DFT results

Formula; Space group; Method; Result
Sc2Pd3In; P-3m1; r2SCAN; "5p orbital population per In atom (occupied states) 2.5; band center ε_5p − EF of occupied In states -2.94 eV"
BaMgCuGe2; I-4m2; r2SCAN; "4p orbital population per Ge atom (occupied states) 3.7; band center ε_4p − EF of occupied Ge states -2.22 eV"
V6AlSb; Pm-3; r2SCAN; "5p orbital population per Sb atom (occupied states) 3.7; band center ε_5p − EF of occupied Sb states -4.37 eV"
Ba8IrPt2Au; Cmmm; r2SCAN; "5d orbital population per Au atom (occupied states) 9.8; band center ε_5d − EF of occupied Au states -4.78 eV"
Ba3MnTi2O9; P-3m1; r2SCAN+U; "5p orbital population per Ba atom (occupied states) 5.9; occupied Ba 5p band centre relative to the VBM -9.86 eV; 3d orbital population per Mn atom (occupied states) 4.8; occupied Mn 3d band centre relative to the VBM -3.96 eV; 3d orbital population per Ti atom (occupied states) 2.0; occupied Ti 3d band centre relative to the VBM -2.98 eV"
Zr3NbCu2; P4/mmm; r2SCAN; "4d orbital population per Zr atom (occupied states) 3.2; band center ε_4d − EF of occupied Zr states -1.80 eV; 4d orbital population per Nb atom (occupied states) 4.4; band center ε_4d − EF of occupied Nb states -1.46 eV; 3d orbital population per Cu atom (occupied states) 9.6; band center ε_3d − EF of occupied Cu states -3.35 eV"
C12H16O2; P21/c; r2SCAN+rVV10; "2p orbital population per C atom (occupied states) 2.8; occupied C 2p band centre relative to the VBM -4.59 eV; 1s orbital population per H atom (occupied states) 0.7; occupied H 1s band centre relative to the VBM -4.93 eV; 2p orbital population per O atom (occupied states) 4.6; occupied O 2p band centre relative to the VBM -3.59 eV"
Ta4WMo3; Pmmm; r2SCAN; "5d orbital population per Ta atom (occupied states) 3.9; band center ε_5d − EF of occupied Ta states -2.05 eV; 5d orbital population per W atom (occupied states) 5.0; band center ε_5d − EF of occupied W states -2.02 eV; 4d orbital population per Mo atom (occupied states) 5.3; band center ε_4d − EF of occupied Mo states -1.96 eV"